First-principles data

We ran one-shot HSE06 on r2SCAN+rVV10 orbitals and geometries on a freestanding (011)-oriented Hf₀.₅Zr₀.₅O₂ thin film 12 cation layers thick, cut from the ferroelectric orthorhombic Pca2_1 phase (polar axis c, Hf and Zr in alternate planes, bare) (remark: not checked against measurements; it may have no barrier to the lower form; only metastable; the k-mesh can miss a band edge) and found that its surface ionization energy at the positive end of the polarization is 4.14 eV, its ionization energy of the negative polar surface is 7.14 eV, its electron affinity (EA) on the face with positive polarisation charge is 1.37 eV, its electron affinity of the negative polar surface is 4.36 eV and its calculated energy band gap (counting any surface states) is 2.77 eV.